Simulation summary

Crystal  Symmetry  System  Theory  Computed band-gap energy [eV]
MgSc2SiN4  I-42m  -  r2SCAN+D3(BJ)  2.91
AgAl3As2Te2  P-4m2  -  HSE  1.60
CuZnScSe3  Cm  on the lattice of CuZnGaSe3  GGA-PBEsol  1.18
MgCd2ZnO4  R3m  -  PBE0+SOC  2.16